We ran rev-vdW-DF2 on a sheet of In2BrI (space group Amm2) (3 layers) (remark: doubtful) and found that its electron affinity χ is 3.5 eV. When a (010)-oriented surface of Al6As4SbP (space group Cm) (18.4 Å slab) is calculated with PBE, the electron affinity χ is 4.3 eV.